Calculated properties

With r2SCAN+rVV10, we obtain for a free-standing (001) film of 5 cation layers cut from monoclinic (P21/c) ZrO2 (bare) (remark: not checked against measurements; the k-mesh can miss a band edge) an ionisation potential averaged over the two faces of 7.33 eV, an electron affinity χ (two-surface average) of 3.37 eV and a calculated band gap Eg (counting any surface states) of 3.95 eV. With r2SCAN+rVV10, we obtain for a free-standing (112) film of 3 cation layers cut from tetragonal (P42/nmc) HfO2 (indexed on a 3.6 × 3.6 × 5.2 Å cell, bare, held to its symmetry) (remark: the same calculation in HSE06 missed its lab check; keeps its phase only while its symmetry is held; the k-mesh can miss a band edge) an ionization energy (IE) from the bulk VBM to the mean vacuum level of the two faces of 6.62 eV. Calculations on a free-standing (111) film of 5 cation layers cut from polar orthorhombic (Pca21) Hf0.5Zr0.5O2 (polar axis c, Hf and Zr in alternate planes, 1×2 cell, with 1 × (OH⁻ added on the positive face and H⁺ added on the negative face) per 91 Å² cell) with one-shot HSE06 on r2SCAN+rVV10 orbitals and geometries (remark: this method missed its lab check; sensitive to the arrangement of H; the k-mesh can miss a band edge) yield an ionization energy from the bulk VBM at the positive polar surface of 7.38 eV and a bulk-referenced IP on the negative side of the polarization of 8.09 eV.